First-principles data

formula  space group  case  theory  remark  result
aniline adsorbed on Pt(111), with a quarter layer of O in fcc hollows (2×2)  -  coverage 0.94 per nm², intact  r2SCAN+rVV10  a bond of the surface opens  deformation energy of the surface 5.01 eV; deformation energy of the adsorbate 6.94 eV; interaction energy of the deformed adsorbate and surface -13.99 eV; nonlocal dispersion term of the adsorption energy -0.86 eV
β-Si3N4(0001) surface bearing 6.0 OH and 6.0 NH per square nanometer  -  ordered monolayer of the silanetriol C6H7F9O3Si (O-H* + R-Si(OH)3 → O-Si(OH)2R* + H2O, R = 1H,1H,2H,2H-perfluorohexyl), grafting density 2 molecules/nm², 1 per simulation cell  BEEF-vdW on rev-vdW-DF2 geometries  not checked against measurements; the silanes aren't cross-linked; the uncoated surface has a lower, rebuilt form  reaction energy per molecule (from the uncoated surface and the gas, negative if favourable) -1.08 eV
amorphous Ga-Zn oxide (Ga:Zn = 5:1)  -  O atom (neighbours Ga at 1.83 Å (which has 4 O), Ga at 1.88 Å (4 O), Ga at 1.90 Å (4 O); 3.55 Å from the defect) at an O vacancy with one H 3.9 Å away (charge +1; as H on metal; the missing O was bonded to 3 Ga; the metals nearest to the vacant site are Ga at 1.8 Å, Ga at 2.1 Å, Ga at 2.4 Å, Ga at 2.9 Å and Ga at 3.2 Å)  r²SCAN  not checked against measurements; a learned potential made the glass; without the cell's charged background, about 0.2 eV higher per unit of positive charge; with the core hole its sign may differ  initial-state O 1s binding-energy shift (relative to its element's mean in the defect-free film) 0.56 eV; initial-state O 1s binding-energy shift (relative to the same atom without the defect) 0.86 eV
polar Pca2₁ phase of HfO2 with 6.25 cat.% Al and H on 3.12% of anion sites  -  fully relaxed Hf30Al2O62H2 supercell, one special quasi-random structure  r2SCAN+rVV10  -  volume per cation site 32.67 Å³; mean polar displacement of the anions from their fluorite sites 0.260 Å
t-phase ZrO2 (space group P42/nmc)  -  lattice-matched to the polar phase's (101) plane under -2% biaxial strain, in its own preferred orientation by energy  HSE06 on r2SCAN+rVV10 geometries  the same calculation in r2SCAN+rVV10 missed its lab check  energy relative to the polar Pca21 film 28.0 meV per formula unit
In–O bond cleavage in InCl2(H2O)-OIn(OH)2(H2O) (a cluster model of In2O3) by HCl in aqueous solution  -  microsolvated by 3 additional H2O, c(preassociated etchant) = 1 mol/L, entering ligand first adds to the metal center  B3LYP-D4/C-PCM  this method missed its lab check; the metal has fewer neighbors than in many solids, so may react far more easily than its film; the metal may hold too few waters; ωB97M-V's barriers on metals are below measured ones; forms with a further bridge, which can be much lower, were left out  Gibbs energy rise at 25 °C (between the two points that set ωB97M-V's barrier) 37.1 kJ/mol
cubic CoSi2  No. 225  Hf_Si  PBEsol on r2SCAN geometries  not checked against measurements  solution energy (against bulk Hf and bulk Si) 0.80 eV
a shorted capacitor of polar (Pca21) ZrO2 (111) between Ru(0001) electrodes  -  6 cation planes thick, hcp Ru strained to fit the film, abrupt single-domain model, polarization counted from cubic fluorite, with 1/2 F added for each outermost cation at its top interface, polarized toward the top interface  RPBE on r2SCAN+rVV10 geometries  the same calculation in HSE06 missed its lab check; rough, as the potential in the film isn't linear; the film became distorted at an interface  electron barrier (interface that the polarization points away from) 1.54 eV; electron barrier (interface that the polarization points toward) 1.72 eV; hole barrier (interface that the polarization points away from) 2.46 eV; hole barrier (interface that the polarization points toward) 2.28 eV
Rh at the Σ17 (530)/[001] STGB of body-centered cubic Mo  -  solute on the Mo site 2.6 Å away from the interface plane, boundary area of 0.87 nm² per solute atom  r²SCAN  this method missed its lab check  segregation energy from a substitutional site in bulk Mo (negative if bound) -0.48 eV
amorphous In-Ga-Zn oxide (In:Ga:Zn = 2:1:3)  -  O atom (bonded to 2 In and 2 Zn; 3.29 Å from the defect) at an O vacancy (charge +2; the missing O was bonded to 2 In and 2 Zn; nearest metals Zn at 1.8 Å, In at 2.6 Å, Zn at 2.6 Å, In at 2.7 Å and In at 3.4 Å)  r²SCAN  such values missed their lab check; a learned potential made the glass; includes a lasting rearrangement of the glass  quadrupole coupling C_Q of ¹⁷O -2.09 MHz; field-gradient asymmetry η 0.85
BAs  F-43m  interstitial Li at the As core of the 30° Shockley partial, Burgers vector 1/6⟨112⟩, line along ⟨110⟩, glide plane (111), core structure: glide set, with its core atoms paired along the line, one defect per 13.5 Å of line  r²SCAN  not checked against measurements; includes the potential of a charged line, which depends on the cell  transition level above the bulk valence band (+1/-1, at the core) 0.24 eV
zircon (O4SiZr)  -  Al_Si-Va_O, charge +2, spin 1/2, about C1 symmetry, nucleus: Zr with 8 O at 2.13 to 2.32 Å, 4.73 Å from the atom with the most spin  PBEsol on HSE06 geometries  -  quadrupole coupling eQVzz/h of ⁹¹Zr -23.8 MHz; net spin on the atom (in its Voronoi cell) 0.002 electrons
reaction Rh(hfac)(CO)2 + HCOOH → Rh(HCOO)(CO)2 + Hhfac in the gas phase  -  Hhfac: hexafluoroacetylacetone (enol), hfac: hexafluoroacetylacetonate  ωB97X-D3(BJ)  -  Rh-O distance (new bond in the first product) 2.11 Å; Rh-O Mayer bond order (new bond in the first product) 0.84; Hirshfeld charge on the Rh in the first product 0.28 e; H-O distance (new bond in the second product) 0.99 Å; H-O Mayer bond order (new bond in the second product) 0.88
gas-phase protolysis Cu(iPr-amd) + CH3CH(CH3)OH → Cu(CH3CH(CH3)O) + HiPr-amd  -  HiPr-amd: N,N'-diisopropylacetamidine, iPr-amd: N,N'-diisopropylacetamidinate  collision-limit rate theory on PW6B95-D3(BJ)//ωB97X-D3(BJ)  the same calculation in ωB97M-V missed its lab check on rates; no saddle was found, and the real rate may be far lower; the pair may be trapped as a complex  log10 of an upper bound on the rate constant in cm³ molecule⁻¹ s⁻¹ (100 °C, high-pressure limit) -16.2; log10 of an upper bound on the rate constant in cm³ molecule⁻¹ s⁻¹ (200 °C, high-pressure limit) -14.7; log10 of an upper bound on the rate constant in cm³ molecule⁻¹ s⁻¹ (300 °C, high-pressure limit) -13.7; log10 of an upper bound on the rate constant in cm³ molecule⁻¹ s⁻¹ (400 °C, high-pressure limit) -13.0
reaction Ir(C2H4)2(Cp)* → Ir(C2H4)2* + (Cp)* on Ir(111) precovered with 7.4 O per nm²  -  surface cell area 1.61 nm²  r2SCAN+rVV10//rev-vdW-DF2  the same calculation in rev-vdW-DF2 missed its lab check on clean surfaces' barriers; the barrier may be far too high, as the path may not begin at the reactant's lowest pose; DFT didn't follow the whole path  activation barrier from the adsorbed reactant 1.78 eV
amorphous gallium-zinc oxide (1:2 Ga:Zn)  -  Ga atom (bonded to 4 O; 2.45 Å from the defect) at interstitial H (charge +1; as a hydroxyl; nearest metals Ga at 2.2 Å, Ga at 2.4 Å, Zn at 2.5 Å, Zn at 2.7 Å and Zn at 2.9 Å)  r²SCAN  such values missed their lab check; a learned potential made the glass  quadrupole coupling C_Q of ⁷¹Ga 18.3 MHz; field-gradient asymmetry η 0.57
clean Si(001)-(2×1) surface  -  band of the rock of AsH2 bonded to Si (one mode per cell) at the reacting site after the step AsH3(g) → AsH2* + H* (at the two atoms of one dimer (bare Si and bare Sn)), cell area 2.4 nm²  r2SCAN+rVV10  the product may have lower forms  harmonic wavenumber 632 cm-1; harmonic wavenumber with D in place of H 464 cm-1
W-site Y in amorphous W36Si14N50  -  mean value over the sites sampled  PBEsol on r2SCAN geometries  not checked against measurements; a learned potential made the glass  substitution energy (against bulk Y and bulk W) -2.00 eV
CHF3 on bare tetragonal rutile SnO2(110)  -  intact molecule, surface coverage 0.78 nm^-2  r2SCAN+rVV10  -  deformation energy of the surface 0.05 eV; deformation energy of the adsorbate 0.08 eV; interaction energy of the deformed adsorbate and surface -0.91 eV; nonlocal dispersion term of the adsorption energy -0.24 eV; zero-point energy change on adsorption 0.02 eV; highest harmonic wavenumber of the adsorbate 3126 cm-1
single Al adatom on the bare anatase TiO2(101) surface  -  -  transition-state theory on HSE06//r2SCAN+rVV10 with r2SCAN+rVV10's prefactor  the same calculation in r2SCAN+rVV10 missed its lab check on barriers; the adatom is metastable, as it's lower once it enters or rearranges the surface; it lies within the top layers, so is no ordinary adatom; the program warned about an electronic state  rate per path of hopping in the easiest direction (25 °C) 0.027 s⁻¹; rate per path of hopping in the easiest direction (100 °C) 34 s⁻¹; rate per path of hopping in the easiest direction (250 °C) 120000 s⁻¹; rate per path of hopping in the easiest direction (400 °C) 1.2e+07 s⁻¹
bare In0.5Ga0.5As(110)  -  etch step HBr(g) → Br (on 1 In) + H (on 1 As) (HBr splitting its H-Br bond, starting over In and As), 1.46 nm² cell  r2SCAN+rVV10  the alloy is an ordered stand-in  change in the cell's outward dipole (with the products adsorbed, from the surface before the step) -0.26 e Å
trigonal NTa2  No. 162  vacancy-mediated beryllium diffusion, occupying the Ta lattice site, associated with a missing Ta atom  PBEsol on r2SCAN geometries  not checked against measurements; activation energies built on it missed their lab check  migration barrier (within the (001) plane) 3.21 eV; upper bound on the migration barrier (in all three dimensions) 3.41 eV; top of the highest hop in which the guest moves (above the lowest guest-vacancy pair) 3.21 eV
Ru(0001), with a full layer of H in fcc hollows  -  Si atom (in a molecule with no bond to the surface; bonded to N and 3 C) of intact adsorbed trimethyl(pyrrolidino)silane, coverage 0.99 per nm²  RPBE ΔSCF on r2SCAN+rVV10 geometries  its lab check passed, but had no case like this; the hole is probably overscreened in this small cell  core-level Si 2p3/2 binding energy (from the Fermi level, calibrated to one measured line) 100.15 eV
amorphous oxide with a metal composition of In:Ga:Zn = 4:1:1  -  11 O atoms (those within 4 Å of the defect) at interstitial H (charge -1; as H on metal; nearest metals In at 1.9 Å, In at 2.0 Å, In at 2.7 Å, In at 2.9 Å and In at 3.5 Å)  r²SCAN  not checked against measurements; a learned potential made the glass; usually not the lowest form at this charge; without the cell's charged background, about 0.2 eV higher per unit of positive charge  mean initial-state O 1s binding-energy shift (relative to the same atoms without the defect) -0.11 eV